Within r2SCAN meta-GGA, Al7P4As3 (space group R3m, No. 160) is found to have a total (electronic + ionic) dielectric constant of 9.8.
SnScIO6 (space group P312, No. 149) (+2.4% (0001) biaxial strain) was studied in GGA-PBEsol (remark: doubtful: two programs disagree under PBEsol), where its total (electronic + ionic) dielectric constant equals 43.2.
Within r2SCAN meta-GGA, ordered Hg0.2Zn0.8S (space group I-4, No. 82) (+1.6% (001) biaxial strain, out-of-plane dimension fixed) is found to have a total (electronic + ionic) dielectric constant of 10.9.
Within GGA-PBEsol, LiScBaSSe2 (space group Cmcm, No. 63) (-1% (100) biaxial strain) is found to have a total (electronic + ionic) dielectric constant of 17.4.
Within r2SCAN meta-GGA, SnHgK2SSe3 (space group Cm, No. 8) (remark: doubtful) is found to have a total (electronic + ionic) dielectric constant of 11.6.
Ac4SeS3Cl4 (space group P-43m) was studied in r2SCAN meta-GGA, where its total (electronic + ionic) dielectric constant equals 12.1.
BiSr2SbO6 (space group R-3, No. 148) (pressurized to 2 GPa) was studied in r2SCAN meta-GGA, where its total (electronic + ionic) dielectric constant equals 28.1.
CsTlO2 (space group R-3m) (-2.25% biaxial strain in the (0001) plane) was studied in r2SCAN meta-GGA, where its total (electronic + ionic) dielectric constant equals 15.1.
CdMgSTe (space group P3m1, No. 156) (-0.5% uniaxial deformation along [0001]) was studied in GGA-PBEsol (remark: doubtful), where its total (electronic + ionic) dielectric constant equals 9.4.
Measurements on V2CaO6 (C2/m) find a static permittivity of 10.2 (ceramic, microwave frequency). Within GGA-PBEsol, V2CaO6 (space group C2/m, No. 12) is found to have a total (electronic + ionic) dielectric constant of 11.1.
Experimentally, Sb2O3 (senarmontite, Fd-3m) has a static permittivity of 12.8 (at 1.75-2 MHz). Within GGA-PBEsol, Sb2O3 (space group P-421c) is found to have a total (electronic + ionic) dielectric constant of 25.0.
PdSrH4 (space group Immm, No. 71) (+4.5% [001]/[100] shear strain) was studied in GGA-PBEsol, where its total (electronic + ionic) dielectric constant equals 12.5.
Within r2SCAN meta-GGA, NaK2RbBr4 (space group P2/m, No. 10) (+3% (001) biaxial strain, out-of-plane dimension fixed) is found to have a total (electronic + ionic) dielectric constant of 10.2.
In the lab, LiInTe2 (I-42d) shows a static permittivity of 7.9 (tetragonal). Within GGA-PBEsol, chalcopyrite LiInTe2 (space group I-42d) is found to have a total (electronic + ionic) dielectric constant of 10.0.
Within GGA-PBEsol, AlIn2Sc2N5 (space group R-3m, No. 166) is found to have a total (electronic + ionic) dielectric constant of 36.1.
SnB2ZrS3O3 (space group P1) (on the lattice of PbB2ZrS3O3) was studied in r2SCAN meta-GGA, where its total (electronic + ionic) dielectric constant equals 14.0.